Calculated properties

Calculations on tetragonal Ba7GaBi2O2(100) (space group #139) (thickness t = 7.9 Å) with r2SCAN meta-GGA yield a WF of 2.44 eV.